DFT results

| Formula | Symmetry | Case | Functional | Remark | Result |
|---|---|---|---|---|---|
| HfTi2NbN4 | P4mm, #99 | C on the N site (next to 1 Hf, 4 Nb and 1 Ti), 1-in-16 replacement | HSE03 | - | electronic density of states near the Fermi level (within about 0.4 eV) 0.337 states/eV per atom |
| YAu2Al4Si | P4/nmm, #129 | - | PBEsol | - | electronic density of states near the Fermi level (within about 0.4 eV) 0.229 states/eV per atom |
| HfPdAgAl | F-43m, #216 | Pb on the Al site, 1-in-8 replacement | r2SCAN+SOC | - | electronic density of states near the Fermi level (within about 0.4 eV) 0.348 states/eV per atom |
| ScZr3O | Pm-3m, #221 | Bi on the Sc site, 1-in-8 replacement | r2SCAN+SOC | - | electronic density of states near the Fermi level (within about 0.4 eV) 0.906 states/eV per atom |
| SrAl | Cmcm, #63 | neutral O interstitial, cell size N_atoms = 32 | rMS-RPBEl | - | electronic density of states near the Fermi level (within about 0.4 eV) 0.638 states/eV per atom |
| CaAu6Ge2 | P4/mmm, #123 | Ga on the Au site (12-fold site), 1-in-24 replacement | PBEsol | - | electronic density of states near the Fermi level (within about 0.4 eV) 0.309 states/eV per atom |
| Sc5MoN6 | C2/m, #12 | F on the N site (site 2 of 2), 1-in-18 replacement | HSE06 | doubtful: the cells may differ in a second way, such as a distortion that only some of them made, so their differences needn't come from the stated change | electronic density of states near the Fermi level (within about 0.4 eV) 0.185 states/eV per atom |
| Mg3Ru3Ga2B | P-62m, #189 | neutral Mg-on-Ru antisite, cell size N_atoms = 27 | PBEsol | - | electronic density of states near the Fermi level (within about 0.4 eV) 0.396 states/eV per atom |
| Ba2CuPoO6 | Fm-3m, #225 | neutral Cu-on-Po antisite, cell size N_atoms = 40 | WC | - | electronic density of states near the Fermi level (within about 0.4 eV) 0.526 states/eV per atom |
| HfZrCN | P3m1, #156 | neutral missing Hf atom (next to 3 C and 3 N), cell size N_atoms = 32 | LAK | - | electronic density of states near the Fermi level (within about 0.4 eV) 0.282 states/eV per atom |
| Co6BSi2 | P-62m, #189 | - | r2SCAN+rVV10 | - | electronic density of states near the Fermi level (within about 0.4 eV) 0.731 states/eV per atom; electron spin polarization in an energy window around E_F -62.40 %; largest on-site spin moment 1.300 μ_B |
| SrPtGa | P-6m2 | neutral N interstitial, 24-atom cell | TASK | - | electronic density of states near the Fermi level (within about 0.4 eV) 0.453 states/eV per atom |
| TiSi | Cmcm | neutral O interstitial, 24-atom cell | PBEsol | - | electronic density of states near the Fermi level (within about 0.4 eV) 0.474 states/eV per atom |
| TaNb2WS8 | Pmm2 | P substituting for S (next to 1 Nb and 2 Ta), 1 in 16 | rev-vdW-DF2 | - | electronic density of states near the Fermi level (within about 0.4 eV) 0.550 states/eV per atom |
| YZnNiGe2 | I-4m2, #119 | - | r2SCAN+SOC | - | electronic density of states near the Fermi level (within about 0.4 eV) 0.238 states/eV per atom |
| γ′-TaCo3 | - | Be on the Co site, dopant: Be, 8.33% | r2SCAN | - | electronic density of states near the Fermi level (within about 0.4 eV) 0.776 states/eV per atom |
| Sr8Sb5Te | I-4, #82 | Bi on the Sb site (site 1 of 2), 1-in-10 replacement | PBEsol | - | electronic density of states near the Fermi level (within about 0.4 eV) 0.533 states/eV per atom |
| SrCa2LaIr | P4/mmm | neutral Ca-on-Sr antisite, 30-atom cell | HSE06 | - | electronic density of states near the Fermi level (within about 0.4 eV) 0.600 states/eV per atom |
| TiTa2Nb5C4 | P3m1, #156 | - | PBEsol | - | electronic density of states near the Fermi level (within about 0.4 eV) 0.563 states/eV per atom |
| Rh2NiGe | Fm-3m | neutral Ni vacancy, 32-atom cell | PBEsol | - | electronic density of states near the Fermi level (within about 0.4 eV) 1.050 states/eV per atom; electron spin polarization in an energy window around E_F -36.18 %; net μ_spin per cell 7.686 μ_B; largest on-site spin moment 0.593 μ_B |
| ScZrPd4Ga2 | P-6m2, #187 | - | mBEEF | - | electronic density of states near the Fermi level (within about 0.4 eV) 0.538 states/eV per atom |
| CoPd2Pt | R3m, #160 | - | PBEsol | - | electronic density of states near the Fermi level (within about 0.4 eV) 1.198 states/eV per atom; electron spin polarization in an energy window around E_F -36.81 %; largest on-site spin moment 1.996 μ_B |
| Mo3ReS5Se3 | Cm | - | rVV10 | - | electronic density of states near the Fermi level (within about 0.4 eV) 0.281 states/eV per atom |
| WPt14Pd | P4/mmm, #123 | - | HSE06 | - | electronic density of states near the Fermi level (within about 0.4 eV) 0.887 states/eV per atom |